DFT results

DFT (LDA) gives a neutral missing Sn atom (VSn) in Ti₂Ni₂Sn [#136] (vs. pure elements, 40 atoms/cell) (remark: doubtful: it includes the strain energy of another functional's geometry) a defect formation energy of 3.99 eV.

DFT (r2SCAN) gives a neutral missing Te atom (VTe) (next to 4 Zn) in MgZn₃S₃Te [#156] (vs. pure elements, 48 atoms/cell) a defect formation energy of 2.31 eV.

optB88-vdW gives a neutral missing Pt atom (VPt) (site 2 of 2) in TaPt₂S₃Se₃ [#156] (vs. pure elements, 36 atoms/cell) (remark: doubtful: it includes the strain energy of another functional's geometry) a defect formation energy of 3.35 eV.

hybrid DFT (HSE06) predicts that a neutral As vacancy in Ti6AlAs2 [P31m] (27-atom cell, from the pure elements) (remark: doubtful: it includes the strain energy of another functional's geometry) has a defect formation energy of 5.08 eV.